DFT results

Compound  Symmetry  Case  expt.  Theory  Remark  Result
BiSb5Te6  P3m1  (0001)-plane biaxial strain: +2.4%  -  PBE+D3(BJ)  -  lattice constant a 4.421 Å; c 22.83 Å; ρ 6.804 g/cm3; nearest-neighbor distance averaged over all atoms 3.055 Å; min. Te–1NN distance 3.034 Å; longest center-to-vertex distance in the Te coordination polyhedron 3.410 Å
CoNi2Cu4  Imm2  +1.5% uniaxial strain along [010]  -  MACE-MPA-0 (machine-learned potential)  -  elastic strain energy 0.835 meV atom⁻¹; uniaxial stress σ (positive in tension) 1.596 GPa
europium niobium oxide (EuNb2O6)  P4/mmm  -  -  MACE-MPA-0 (machine-learned potential)  -  volume per atom 14.3 Å3/atom
mercury tin sulfide (HgSnS2)  P4mm  -  -  MS2  doubtful  DOS within ~0.2 eV of EF 0.183 states/eV per atom
Li2Fe4OF8  Cc  -  -  PBE+U  -  magnetization M 0.00 μ_B/atom
Mg5HgSTe2Se3  Cm  (100) biaxial strain, ε∥ = +2.4%, ε⊥ = 0  -  DFT (PBEsol)  -  calculated minimum vertical band gap 1.218 eV
cadmium zinc telluride (Cd2ZnTe3)  Imm2  +1.5% strain along [001], no Poisson relaxation  -  DFT (r2SCAN)  -  elastic strain energy 1.323 meV atom⁻¹; uniaxial stress σ (positive in tension) 0.854 GPa
cobalt zirconium tantalum oxide (CoZrTa2O8)  P2  -  -  PBE+U  -  enthalpy of formation -3.16 eV/atom
SiSe2  -  two-dimensional structure  -  DFT (PBE)  -  nearest-neighbor distance averaged over all atoms 2.485 Å; vertical distance between the top and bottom atoms 2.877 Å; lattice constant a 3.510 Å; mean distance between the silicon site and the 6 closest atoms 2.485 Å
hafnium titanium copper germanide (HfTiCu2Ge2)  Cmmm  -  -  PET-MAD-S 1.6 (machine-learned potential)  -  B0 134 GPa
rock salt MgS  -  under 5 GPa  MgS (Fm-3m) at ambient pressure: refractive index = 2.268 (at 589 nm, 298 K); MgS (rock-salt, Fm-3m) at ambient pressure: electronic permittivity = 5.11  PBEsol+D3(BJ)-ATM  -  direction-averaged optical dielectric constant 5.564; isotropically averaged refractive index n(λ → ∞) 2.359; Δn (ne − no) 0.000
SrPbTi2O6  I-42m  -  Pb0.5Sr0.5TiO3 (alloy): optical gap = 3.55 eV (film)  BLYP  -  calculated energy gap 1.98 eV